| compound | space group | system | experimental value | method | result |
|---|---|---|---|---|---|
| SiO₂ | R32 | under an applied pressure of 20 GPa | SiO2 (amorphous, fused silica) at ambient pressure: band gap 9.0 eV (298 K) | GLLB-SC | calculated band gap 9.01 eV |
| PdAuAgSn₂ | P3m1 | - | - | PET-MAD-S 1.6 (machine-learned potential) | lowest optical phonon at the zone centre (negative if imaginary) 36.31 cm⁻¹ |